Computed values

Calculations on C diffusion along the coincidence interface of Ir(111) with Al-terminated α-Al2O3(0001) (3:1 lattice match, 30° rotation, strains of -1.1% and -1.1% in Al2O3) with RPBE (remark: the same calculation in r2SCAN missed its lab check; an idealized interface; the cell's two interfaces act on each other across the thin layer) yield an energy penalty for substitutional occupancy by C relative to its most stable state there of 0.04 eV and a relative stability of the C interstitial (energy above the lowest-energy C state there) of 0.00 eV.

Calculations on C diffusion along the Σ9 (111)/(-1-15)[1-10] asymmetric tilt grain boundary in fcc Cu with PBEsol (remark: the same calculation in r2SCAN missed its lab check) yield an energy penalty for substitutional occupancy by C relative to its most stable state there of 0.75 eV.

Calculations on boundary diffusion of C in hcp Ru along the (10-13)[1-210] symmetric tilt boundary with r2SCAN (remark: this method missed its lab check) yield an energy penalty for substitutional occupancy by C relative to its most stable state there of 2.66 eV and a relative stability of the C interstitial (energy above the lowest-energy C state there) of 0.00 eV.

With PBEsol, we obtain for C diffusion along the Σ5 (210)[001] symmetric tilt grain boundary in fcc Ir (remark: the same calculation in r2SCAN missed its lab check) an energy penalty for substitutional occupancy by C relative to its most stable state there of 0.57 eV and a relative stability of the C interstitial (energy above the lowest-energy C state there) of 0.00 eV.